First-principles data

PBEsol run on (101) surface of α-cristobalite SiO2 with 4.9 Q³ silanols/nm², band of the O-H stretch of OH bonded to Hf and Si (one mode per cell) at the reacting site before the step Hf-O-H* + AlMe3 → Hf-O-AlMe2* + CH4 (earlier: HfCl4 binds at O-H and loses Cl as HCl, then H2O replaces the grafted group's Cl with OH, releasing HCl (three times)), slab model with a cell area of 1.6 nm² (remark: not checked against measurements; rough, from few k-points) finished: infrared intensity (per cell, summed over both in-plane directions) = 170 km/mol
PBEsol run on hydroxylated (0001) face of La2O3 in the hexagonal phase with an areal density of 10.0 OH per nm², band of the O-H stretch of weakly hydrogen-bonded OH bonded to three La (the lower in wavenumber of 2 such; one mode per cell) at the reacting site before the step O-HfCl3* + H2O → O-HfCl2(OH)* + HCl (earlier: HfCl4 binds at O-H and loses Cl as HCl), slab model with a cell area of 1.2 nm² (remark: not checked against measurements; one of several forms of this termination; rough, from few k-points) finished: infrared intensity (per cell, summed over both in-plane directions) = 300 km/mol
r²SCAN+rVV10 run on Si(100)-2×1 saturated with one NH2 and one H per dimer (NH2 groups aligned on one side of the row), band of the symmetric N-H stretch of NH2 bonded to Si (one mode per cell) at the reacting site after the step N-H* + SiMe3(NMe2) → N-SiMe3* + HNMe2, slab model with a cell area of 1.2 nm² (remark: not checked against measurements; the product may have lower forms) finished: infrared intensity (per cell, field normal to the surface) = 1.9 km/mol
r²SCAN+rVV10 run on amorphous Si3N4 surface terminated with 4.3 NH2 and 4.3 NH groups per nm², band of the Si-N stretch of NH2 bonded to Si (the lower in wavenumber of 2 such; one mode per cell) at the reacting site after the step N-H* + HfCl4 → N-HfCl3* + HCl, slab model with a cell area of 1.2 nm² (remark: not checked against measurements; one small patch, and a learned potential made the glass; the product may have lower forms) finished: infrared intensity (per cell, field normal to the surface) = 16 km/mol
rev-vdW-DF2 run on half a monolayer of O in threefold-hollow sites on Mo(110), 2×1, band of the symmetric N-H stretch of NH2 bonded to Mo and N (one mode per cell) at the reacting site after the step N2H4 → NHNH2* + H* (N2H4 dissociates at a bond to H), slab model with a cell area of 1.1 nm² (remark: not checked against measurements; the product may have lower forms) finished: infrared intensity (per cell, field normal to the surface) = 1.0 km/mol
r²SCAN+rVV10 run on bare Co(0001) surface, band of the Mo-O stretch of O bonded to Co and Mo (one mode per cell) at the reacting site after the step MoO2Cl2 → MoO2Cl* + Cl*, slab model with a cell area of 0.8 nm² (remark: not checked against measurements; the product may have lower forms) finished: infrared intensity (per cell, field normal to the surface) = 2.1 km/mol
PBEsol run on hydroxylated α-Al2O3(0001), with 15.3 bridging OH per nm², band of the antisymmetric Al-O stretch of OH bonded to two Al (one mode per cell) at the reacting site after the step O-H* + O-HfCl3* → (O)2HfCl2* + HCl (earlier: HfCl4 binds at O-H and loses Cl as HCl), 1.4 nm² cell (remark: not checked against measurements; the product may have lower forms; less sure, as it couples to atoms that were held; rough, from few k-points) finished: infrared intensity (per cell, summed over both in-plane directions) = 670 km/mol
r²SCAN+rVV10 run on Ru(0001), with a quarter layer of O in hcp hollows (2×2), band of the C-C stretch of CH bonded to two C and Pt (mixed with the bend of CH bonded to two C and Pt; the 3rd highest in wavenumber of 4 such; one mode per cell) at the reacting site after the step Pt(MeCp)Me3 → C9H15Pt* + H* (Pt(MeCp)Me3 dissociates at a C-H bond of the ring's methyl), slab model with a cell area of 1.0 nm² (remark: not checked against measurements; the product may have lower forms) finished: infrared intensity (per cell, field normal to the surface) = 0.0 km/mol
rev-vdW-DF2 run on AlN(10-10), with one OH on each top Al and one H on each top N, band of the torsion of CH3 bonded to N (mixed with the skeletal bend at Hf bonded to three N and two O; 3 modes per cell) at the reacting site after the step O-H* + Hf(NMe2)4 → O-Hf(NMe2)3* + HNMe2, 0.9 nm² cell (remark: not checked against measurements; the product may have lower forms; less sure, as it couples to atoms that were held) finished: infrared intensity (per cell, field normal to the surface) = 12 km/mol
PBEsol run on GaAs(110) with 1 ML OH atop surface Ga and 1 ML H atop surface As (one per site), band of the bend of OH bonded to Ga (the higher in wavenumber of 2 such; 2 modes per cell) at the reacting site after the step O-H* + MoO2Cl2 → O-MoO2Cl* + HCl, slab model with a cell area of 1.4 nm² (remark: not checked against measurements; the product may have lower forms) finished: infrared intensity (per cell, field normal to the surface) = 15 km/mol
rev-vdW-DF2 run on OH-terminated amorphous InGaZnO4 (6.9 OH nm⁻²), band of the Ga-O stretch of O bonded to Ga and Si (mixed with the Si-O stretch of O bonded to Ga and Si; 2 modes per cell) at the reacting site after the step O-H* + O-SiH2(NHtBu)* → (O)2SiH2* + tBuNH2 (earlier: SiH2(NHtBu)2 binds at O-H and loses NHtBu as tBuNH2), slab model with a cell area of 1.2 nm² (remark: not checked against measurements; one small patch, and a learned potential made the glass; the product may have lower forms) finished: infrared intensity (per cell, field normal to the surface) = 15 km/mol